DFT results

rev-vdW-DF2//r2SCAN+rVV10 gives the etch step (*Ge)(*Si)GeCl2 + HCl(g) → (*Ge)GeCl3 + *SiH (HCl breaking the Ge-Si back bond; once the site has reacted with 1 HCl) on dimerized Si0.5Ge0.5(100)-(2×1) with all dimer atoms singly capped by chlorine (reacting Ge with initial Ge–Cl 2.17, 2.18 Å, Ge–Si 2.41 Å and Ge–Ge 2.45 Å, 2.41 Å bond cleaved, 1.22 nm² supercell) (remark: not checked against measurements; includes the strain of a crowded layer; one random arrangement of the alloy) a pre-reaction adsorption energy (negative = favorable) of -0.19 eV and an energy change on forming the product from the separated reactants of -0.39 eV. harmonic transition-state theory on optB88-vdW//rev-vdW-DF2 predicts that the surface reaction (CH3)2NNH2_ads → N(CH3)2_ads + NH2_ads on Mo(110) with a F precoverage of 10.7 × 10¹⁴ atoms/cm² (surface cell area 1.12 nm²) (remark: the same calculation in rev-vdW-DF2 missed its lab check on clean surfaces' barriers; the layer has a lower arrangement that the search missed; the layer rearranges into a higher form than its reference, and a lower one may exist; any barrier to entering the layer is left out; may be too fast, as any rise to the separated fragments isn't counted) has a log10(reaction probability per collision from the gas) at 300 °C, site blocking by the layer ignored of 0.0. RPBE on r2SCAN geometries gives Ir impurity in hexagonal Os [P6_3/mmc] (remark: the same calculation in r2SCAN missed its lab check on differences between solutes) a Q_vac (equilibrium, from the most stable site) of 5.91 eV. r2SCAN+rVV10 gives the band of the antisymmetric C-H stretch of CH3 bonded to Si (2 modes per cell) at the reacting site before the step SiH2CH3* → SiH* + CH4(g) (at two bonded surface atoms (Si-SiH2CH3 and Si-H)) on otherwise H-terminated Si(110) (cell area 1.3 nm²) (remark: not checked against measurements) an infrared intensity I_⊥ (per cell, field perpendicular to the surface plane) of 1.4 km/mol. DFT (r2SCAN) gives magnesium and germanium co-doped zinc blende GaN, 8.33 at.% Mg and 8.33 at.% Ge on the cation sublattice (zero stress, one Ga40Mg4Ge4N48 special quasirandom structure (SQS)) (remark: not checked against measurements) a lattice parameter a of 4.509 Å. LDA on r2SCAN+rVV10 geometries predicts that ferroelectric orthorhombic (Pca2_1) Hf0.5Zr0.5O2(001) sandwiched between RuAl(110) electrodes under short-circuit conditions (d = 8 cation planes, ordered, CsCl-type RuAl strained to the film, ideal abrupt interfaces, one domain, P counted from cubic fluorite, top-interface coverage of 1/2 added O per outermost cation, polarized toward the top interface) (remark: not checked against measurements) has an internal electric field along the film normal (positive along the polarization) of 0.4 MV/cm. optB88-vdW on rev-vdW-DF2 geometries gives an ordered monolayer of the carboxylic acid C8H8O2 (R-COOH → RCOO* + ½ H2, R = benzyl) on (0001) face of bare cobalt (molecular coverage 3.17 nm⁻², 1 per periodic cell) (remark: not checked against measurements; uncertain by about 0.2 μB) a coating-induced spin moment change of the ferromagnetic slab of 0.0 μB per molecule. r2SCAN on HSE06 geometries gives an Ag_Mg center in MgO (charge 0, spin 1/2, about D4h symmetry, nucleus: Mg with 6 O at 2.09 to 2.13 Å, 2.99 Å from the atom with the most spin, mean of 8 alike) (remark: the isotropic part lacks core polarization) a ²⁵Mg isotropic hyperfine coupling constant of 0.63 MHz and an anisotropic ²⁵Mg hyperfine coupling constant b (A∥ = a + 2b) of -0.10 MHz. DFT (r2SCAN) gives Ge segregated to the coincidence interface between Mo(110) and body-centered cubic Ta(110) (area per solute 0.63 nm², surface cell ratio 9:8, relative rotation 19.5°, residual Ta strain 1.1% / 1.1%) (remark: not checked against measurements; an idealized interface, with no sites tried inside the Ta; an atom of the conductor has entered the other material) a min E_seg vs. substitutional solute in bulk Mo (E_seg < 0: segregation favored) of -0.92 eV. r2SCAN+rVV10 predicts that initially bare anatase TiO2(001), after adsorbing 7.0 HCl per nm² (1.28 nm² cell) (remark: a rebuilt layer, which a real surface needn't reach; the starting surface has a lower form) has an E_v of the slab's upper half relative to E_vac of -8.02 eV and a CBM of the slab's upper half vs. vacuum of -5.39 eV. HISS predicts that a Sc_Si center in 3C-SiC (total magnetic moment 0 μB for q = +1 and 1 μB for q = 0) (remark: the spin is unsure; may be a broken-symmetry spin state; this method missed its lab check) has a trap level E_t − E_v (+1/0) of 0.27 eV and a donor ionization energy (+1/0) of 2.49 eV. DD-PBE0 on HSE06 geometries predicts that a nearest-neighbor Al_Zr–La_Zr pair in monoclinic ZrO2 [P2_1/c] (charge -1, spin 1/2, about C1 symmetry, nucleus: O with 3 Zr at 2.05 to 2.14 Å, 4.8 Å from the atom with the most spin) (remark: this charge is never the stable one) has an isotropic hyperfine parameter a for ¹⁷O of -4.15 MHz, an A_dip(¹⁷O) (A∥ = A_iso + 2A_dip) of -3.07 MHz, an oxygen-17 quadrupole coupling constant (QCC) of -0.53 MHz and a N↑ − N↓ in the atom's Voronoi cell of 0.017 electrons.